With optB88-vdW//rev-vdW-DF2, we obtain for the reaction Co(CO)₃(NO)* → Co(CO)₂(NO)* + CO* on Si-terminated CoSi₂(111) precovered with 3.6 CO per nm² (1.12 nm² cell) (remark: the same calculation in rev-vdW-DF2 missed its lab check on clean surfaces' barriers; any barrier to entering the layer is left out) a transition-state energy referenced to the vapor-phase reactant of -0.18 eV.

Calculations on the surface reaction Si₃H₈* → SiH₃SiH₂* + SiH₃* on CoSi(100) (Co/Si termination) precovered with 0.6 iPr-dad/nm² (1.56 nm² cell, iPr-dad: 1,4-diisopropyl-1,4-diazabutadiene) with r²SCAN+rVV10//rev-vdW-DF2 (remark: the same calculation in rev-vdW-DF2 missed its lab check on clean surfaces' barriers; the slab's lower magnetic state isn't used) yield a transition-state energy referenced to the vapor-phase reactant of -3.59 eV.

Calculations on the reaction MoOCl3* → MoOCl2* + Cl* on Mo(110) precovered with 10.7 CO per nm² (1.12 nm² cell) with RPBE//rev-vdW-DF2 (remark: the saddle has no imaginary mode on a rigid slab; the top lies below the separated reactants or products) yield a transition-state energy referenced to the vapor-phase reactant of 2.67 eV and a ΔE_TS relative to the clean surface (gas-phase reference for both) of 5.68 eV.

Calculations on CH₃CH₂OH* → CH₃CH₂O* + H* on Ru(0001) already carrying 9.8 × 10¹⁴ O adatoms/cm² (1.02 nm² cell) with r²SCAN+rVV10//rev-vdW-DF2 (remark: the same calculation in rev-vdW-DF2 missed its lab check on clean surfaces' barriers; any barrier to entering the layer is left out) yield a transition-state energy referenced to the vapor-phase reactant of -0.09 eV.

With r²SCAN+rVV10//rev-vdW-DF2, we obtain for Si₂Cl₆* → SiCl₂SiCl₃* + Cl* on Si-terminated C54-TiSi₂(111) with 13.2 F/nm² preadsorbed (1.36 nm² cell) (remark: the same calculation in rev-vdW-DF2 missed its lab check on clean surfaces' barriers; the layer has a lower arrangement that the search missed; the surface itself rearranges; counts from the reactant's rearranged layer; the top may be too high, as its layer is in a higher form than the reactant's; the search may have missed a lower arrangement of the layer; may include a further rebuilding of the surface; the layer is metastable; the barrier may be too low, as DFT didn't follow the whole path) a transition-state energy referenced to the vapor-phase reactant of 0.82 eV.

Calculations on the reaction Ir(CH2CHCHCH2)(Cp)* → Ir(CH2CHCHCH2)* + (Cp)* on Ir(211) precovered with 7.7 CO per nm² (1.82 nm² cell) with RPBE//rev-vdW-DF2 (remark: the barrier may be too high, as the path starts above the reactants' lowest state; DFT didn't follow the whole path) yield a transition-state energy referenced to the vapor-phase reactant of 3.55 eV.

Calculations on the reaction Rh(acac)(cod)* → Rh(acac)* + cod* on Rh(111) precovered with 5.1 H per nm² (1.57 nm² cell, acac: acetylacetonate, cod: 1,5-cyclooctadiene) with RPBE//rev-vdW-DF2 (remark: any barrier to entering the layer is left out; only an estimate, as no saddle converged) yield a transition-state energy referenced to the vapor-phase reactant of 2.24 eV.

With rev-vdW-DF2, we obtain for the reaction SiH3N(CH3)2* → SiH2N(CH3)2* + H* on Ru/Si-terminated CsCl-type RuSi(110) precovered with 12.3 F per nm² (0.97 nm² cell) (remark: this method missed its lab check on clean surfaces' barriers; the layer has a lower arrangement that the search missed; the surface itself rearranges; counts from the reactant's rearranged layer; may include a further rebuilding of the surface; any barrier to entering the layer is left out) a transition-state energy referenced to the vapor-phase reactant of -0.97 eV.

Calculations on the reaction C2H6* → 2 CH3* on Pt(111) with RPBE//rev-vdW-DF2 yield a transition-state energy referenced to the vapor-phase reactant of 2.86 eV.

With optB88-vdW//rev-vdW-DF2, we obtain for the reaction Si2Cl6* → 2 SiCl3* on Ni-terminated δ-Ni2Si(100) (axes b < a < c) precovered with 1.9 PF3 per nm² (1.05 nm² cell) (remark: the same calculation in rev-vdW-DF2 missed its lab check on clean surfaces' barriers; close to its periodic image, so may depend on the cell's size; any barrier to entering the layer is left out; only an estimate, as no saddle converged) a transition-state energy referenced to the vapor-phase reactant of -0.62 eV.

Calculations on the reaction Zn(C2H5)(acac)* → Zn(acac)* + C2H5* on Co(0001) (acac: acetylacetonate) with RPBE//rev-vdW-DF2 (remark: the top lies below the separated reactants or products) yield a transition-state energy referenced to the vapor-phase reactant of 0.69 eV.

With RPBE//rev-vdW-DF2, we obtain for the transfer of one chlorine atom from AlCl₃* to the surface, leaving AlCl₂*, on Al/Rh-terminated RhAl(110) with Rh preadsorbed at an areal density of 15.8 nm⁻² (1.01 nm² cell) a transition-state energy referenced to the vapor-phase reactant of -0.99 eV.